Calculated properties

When triclinic Cl10 Ge4 H6 Si4 (P1̄, #2) is calculated with HLE17 (remark: doubtful), the m_e* is 2.88 m_0.
We ran HSE06 on orthorhombic Pt2 Sc1 Sn1 (Cmcm, #63) (same cell size and shape as ScPt₂Ge) and found that its density of states within about 0.2 eV of the Fermi energy is 0.183 states/eV per atom.
We ran rev-vdW-DF2 on rhombohedral bismuth (R3̄m, #166) (+1% equibiaxial strain in (101̄0)) and found that its calculated E_gap is 0.0 eV. Experiment gives unstrained Bi (R-3m) a smallest direct gap of 0.01 eV (semimetal, gap at L point, approximate).
When orthorhombic Ba1 Ca1 O6 Ti2 (Pmm2, #25) ((100) biaxial strain, ε_∥ = +2.4%, ε_⊥ = 0) is calculated with r2SCAN, the strain energy E_s is 10.40 meV per atom and the avg. in-plane stress (+ = tension) is 5.165 GPa.